α-scandium; DFT (LDA); resistivity times mean free path, ρλ (in the basal plane): 13.34 10⁻¹⁶ Ω m²; resistivity times mean free path, ρλ (along c): 5.042 10⁻¹⁶ Ω m²
NiAs-type palladium monotelluride, +0.75% (0001) biaxial strain; DFT-r2SCAN; resistivity times mean free path, ρλ (in the basal plane): 12.93 10⁻¹⁶ Ω m²; resistivity times mean free path, ρλ (along c): 7.333 10⁻¹⁶ Ω m²; energy relative to the unstrained cell: 1.244 meV/atom; mean in-plane stress, positive in tension: 1.194 GPa
HfTaN₂ [P6̄m2]; DFT-r2SCAN; resistivity times mean free path, ρλ (in the basal plane): 19.78 10⁻¹⁶ Ω m²; resistivity times mean free path, ρλ (along c): 8.207 10⁻¹⁶ Ω m²
beta-brass (CuZn) [Pm3̄m], -1% (111) biaxial strain; DFT (LDA); resistivity times mean free path, ρλ (in the basal plane): 6.957 10⁻¹⁶ Ω m²; resistivity times mean free path, ρλ (along c): 6.998 10⁻¹⁶ Ω m²